Simulation summary

PBEsol+D3(BJ) run on CaZnP in C2/m, (001) surface, 18.8 Å film finished: VBM depth below vacuum = 3.0 eV
DFT (PBEsol) run on MgZrTa2O8 in P2, neutral Mg-on-Ta antisite (site 2 of 2), 24-atom cell, from the pure elements finished: formation enthalpy = 8.9 eV
SevenNet-l3i5 (machine-learned potential) run on Sc4BBi2 in I4/mmm, #139, Si-on-Bi substitution (Si_Bi), site fraction 1/10 finished: substitution energy = 0.6 eV
DFT (r2SCAN) run on InAl3BAs5 in R3m, (11-20) surface, 7.9 Å film finished: surface energy σ = 0.6 J/m2
hybrid DFT (HSE06) run on RhPt2Ni5 in I4/mmm finished: net magnetization = 0.8 Bohr magnetons per atom
PBEsol+DMFT run on SnFe3Ta2 in P63/mmc, #194, neutral Ta-on-Sn antisite (Ta_Sn), cell size N_atoms = 36 finished: largest screened d-shell local moment in the paramagnetic phase = 1.256 Bohr magnetons, maximum short-time (τ = 0) d-shell moment = 2.103 Bohr magnetons
mTASK run on Ti2AlC in R-3m finished: N(E) within ~0.4 eV of EF = 0.331 states/eV per atom
r2SCAN+D4 run on MgAg2SiS4 in I-42m, neutral Ag-on-Mg antisite, 32-atom cell finished: calculated largest gap near EF = 1.852 eV, calculated gap between the highest occupied and lowest unoccupied levels = 0.000 eV
hybrid DFT (HSE06) run on PdTi2ZrO in I4/mcm, #140, neutral Zr-on-Ti antisite (Zr_Ti), 30-atom supercell, referenced to the pure elements (remark: doubtful: it includes the strain energy of another functional's geometry) finished: formation enthalpy = 0.3 eV
DFT (r2SCAN) run on NiCu3 in I4/mmm, neutral Cu-on-Ni antisite, 32-atom cell, Cu-rich finished: formation enthalpy = 0.0 eV
hybrid DFT (HSE06) run on Ga6NiCe in P4/mmm, #123, neutral Ce vacancy defect (Vac_Ce), cell size N_atoms = 32 (remark: doubtful) finished: electron spin polarization in an energy window around EF = 0.70 %, net spin magnetic moment per cell = 2.917 Bohr magnetons
DFT (r2SCAN) run on silver tantalate in R-3c, #167, neutral Ag vacancy defect (Vac_Ag), cell size N_atoms = 40 finished: net spin magnetic moment per cell = 0.964 Bohr magnetons, highest spin moment of any atom = 0.102 Bohr magnetons
DFT (PBEsol) run on Ru3B(110) in Cmcm, #63, film 10.6 angstroms in thickness finished: surface energy σ = 3.8 J/m2
PET-OMAD-S (machine-learned potential) run on Ga2Au2HfBa in P-6m2, #187 finished: C44 = 24.98 GPa, Poisson's ratio νH in the Hill approximation = 0.293, polycrystalline longitudinal elastic wave velocity vl = 3.446 km/s, shear sound speed (polycrystalline) = 1.864 km/s, Debye temperature from elastic constants = 220.1 K
PBEsol+DMFT run on Ni10LaSr in Pmmm, #47, Al-on-Ni substitution (Al_Ni) (site 3 of 5), site fraction 1/20 finished: largest screened d-shell local moment in the paramagnetic phase = 0.244 Bohr magnetons, maximum short-time (τ = 0) d-shell moment = 1.015 Bohr magnetons
PET-OMat-S (machine-learned potential) run on NiRhLaP2 in P4/nmm, #129 finished: V/N = 16 Å3/atom
rVV10 run on InAt3 in C2/m, #12, 2D form, 2 layers thick (remark: doubtful) finished: hole eff. mass (directional harmonic avg.) = 0.524 m0
DFT (r2SCAN) run on SnAg6Sb in P-6m2, #187 finished: heat of formation = 0.0 eV atom⁻¹
DFT (r2SCAN) run on half-Heusler ZrNiGe in F-43m finished: electron band mass = 0.71 m0
hybrid DFT (HSE06) run on CuIr3 in P4/mmm, #123, neutral Ir-on-Cu antisite (Ir_Cu), in the copper-rich limit, using a cell of 32 atoms (remark: doubtful: it includes the strain energy of another functional's geometry) finished: formation enthalpy = 0.1 eV
hybrid DFT (HSE06) run on GaYCl4 in C2/m, #12 finished: calculated band-gap energy = 3.6 eV
DFT (PBEsol) run on Zr5CSb3 in P63/mcm, Na substituting for Zr (17-fold site), 1 in 20 finished: N(E) within ~0.4 eV of EF = 0.481 states/eV per atom
DFT (PBEsol) run on Pb4Cd3TeS2Se4 in Cm finished: V/N = 26 Å3/atom
BEEF-vdW run on GaTi3C in Cmmm, #65, neutral Ti interstitial (Ti_i), 30-atom supercell, referenced to the pure elements (remark: doubtful: it includes the strain energy of another functional's geometry) finished: formation enthalpy = 2.5 eV